According to Meep, on r²SCAN+rVV10 with the gap of HSE06, Zn₄Sb₇AsO₁₆ (Pm) has a wire-grid polarizer extinction ratio at 193 nm of 33.0 dB and a TM transmittance of the wire-grid polarizer at 193 nm of 29 %.
At the Meep, on r²SCAN+U with the gap of HSE06 level, Cu₃WO₆ (Pa-3) (gap: HSE06, wavelength: 193, period: 100, width: 30, height: 150) shows a wire-grid polarizer extinction ratio at 193 nm of 33.8 dB and a TM transmittance of the wire-grid polarizer at 193 nm of 27 %.
At the Meep, on r²SCAN with the gap of HSE06 level, gold(I) chloride (P4₂/ncm) shows a wire-grid polarizer extinction ratio at 193 nm of 26.8 dB and a TM transmittance of the wire-grid polarizer at 193 nm of 28 %.
At the Meep, on r²SCAN with the gap of HSE06 level, BiCdO₂Cl (Pnma) shows a wire-grid polarizer extinction ratio at 193 nm of 29.8 dB and a TM transmittance of the wire-grid polarizer at 193 nm of 31 %.
At the Meep, on r²SCAN with the gap of HSE06 level, Ba₂LaNbO₆ (C2/m) (gap: HSE06, wavelength: 193, period: 100, width: 30, height: 150) shows a wire-grid polarizer extinction ratio at 193 nm of 41.0 dB and a TM transmittance of the wire-grid polarizer at 193 nm of 27 %.
According to Meep, on r²SCAN, LaPd₃O₄ (Pm-3n) has a wire-grid polarizer extinction ratio at 193 nm of 26.7 dB and a TM transmittance of the wire-grid polarizer at 193 nm of 28 %.
At the an index that was given by hand level, InGaN₂ (Pna2₁) (gap: HSE06, wavelength: 193, period: 100, width: 30, height: 150) (remark: with an index that was given by hand) shows a wire-grid polarizer extinction ratio at 193 nm of 59.5 dB, a TM transmittance of the wire-grid polarizer at 193 nm of 28 %, a Re(ñ) of the film at 193 nm of 2.21 and a 193 nm k value of the film of 1.18.
At the Meep, on r²SCAN level, Ni₃As (I-4) shows a wire-grid polarizer extinction ratio at 193 nm of 24.9 dB and a TM transmittance of the wire-grid polarizer at 193 nm of 28 %.
At the Meep, on r²SCAN level, Hf₃CN (Fddd) shows a wire-grid polarizer extinction ratio at 193 nm of 33.1 dB and a TM transmittance of the wire-grid polarizer at 193 nm of 27 %.
According to Meep, on r²SCAN+U with the gap of HSE06, Sc2WO6 (P42/mnm) has a wire-grid polarizer extinction ratio at 193 nm of 26.1 dB and a TM transmittance of the wire-grid polarizer at 193 nm of 29 %.
According to Meep, on r²SCAN, MoPd₃Pt₃ (P6₃/m) has a wire-grid polarizer extinction ratio at 193 nm of 11.7 dB and a TM transmittance of the wire-grid polarizer at 193 nm of 26 %.
According to Meep, on r²SCAN+D4, Hf₂Zr₂C₃Cl₂ (P-3m1) has a wire-grid polarizer extinction ratio at 193 nm of 37.9 dB and a TM transmittance of the wire-grid polarizer at 193 nm of 27 %.
At the Meep, on r²SCAN with the gap of HSE06 level, pyrite-type MgSe2 (Pa-3) shows a wire-grid polarizer extinction ratio at 193 nm of 35.4 dB and a TM transmittance of the wire-grid polarizer at 193 nm of 19 %.
At the Meep, on r²SCAN with the gap of HSE06 level, Gd3Y5O12 (P1) shows a wire-grid polarizer extinction ratio at 193 nm of 9.1 dB and a TM transmittance of the wire-grid polarizer at 193 nm of 49 %.
At the Meep, on r²SCAN+D4 level, Zr₄N₃Cl₂ (P-3m1) shows a wire-grid polarizer extinction ratio at 193 nm of 37.3 dB and a TM transmittance of the wire-grid polarizer at 193 nm of 29 %.
At the Meep, on r²SCAN with the gap of HSE06 level, Ba₃GaN₃HF (Pnma) shows a wire-grid polarizer extinction ratio at 193 nm of 24.6 dB and a TM transmittance of the wire-grid polarizer at 193 nm of 29 %.
At the Meep, on r²SCAN+rVV10 with the gap of HSE06 level, zinc antimonite (P2₁/c) shows a wire-grid polarizer extinction ratio at 193 nm of 40.9 dB and a TM transmittance of the wire-grid polarizer at 193 nm of 28 %.
At the Meep, on r²SCAN+rVV10 with the gap of HSE06 level, tetragonal silver indium sulfide shows a wire-grid polarizer extinction ratio at 193 nm of 36.8 dB and a TM transmittance of the wire-grid polarizer at 193 nm of 24 %.
At the Meep, on r²SCAN level, lanthanum diiodide (I4/mmm) shows a wire-grid polarizer extinction ratio at 193 nm of 25.8 dB and a TM transmittance of the wire-grid polarizer at 193 nm of 29 %.
At the Meep, on r²SCAN level, MgPt₆Al (Fm-3m) shows a wire-grid polarizer extinction ratio at 193 nm of 19.9 dB and a TM transmittance of the wire-grid polarizer at 193 nm of 27 %.
At the Meep, on r²SCAN+D4 level, GeSb4Te4 (P-3m1) shows a wire-grid polarizer extinction ratio at 193 nm of 11.2 dB and a TM transmittance of the wire-grid polarizer at 193 nm of 23 %.
At the Meep, on r²SCAN with the gap of HSE06 level, Ga₂Al₄S₉ (Cmc2₁) shows a wire-grid polarizer extinction ratio at 193 nm of 33.6 dB and a TM transmittance of the wire-grid polarizer at 193 nm of 17 %.
According to Meep, on r²SCAN with the gap of HSE06, Ca₃MgTeSeBr₄ (R3m) has a wire-grid polarizer extinction ratio at 193 nm of 37.3 dB and a TM transmittance of the wire-grid polarizer at 193 nm of 26 %.
According to Meep, on r²SCAN with the gap of HSE06, SrMgZnN₂ (C2/m) has a wire-grid polarizer extinction ratio at 193 nm of 25.1 dB and a TM transmittance of the wire-grid polarizer at 193 nm of 28 %.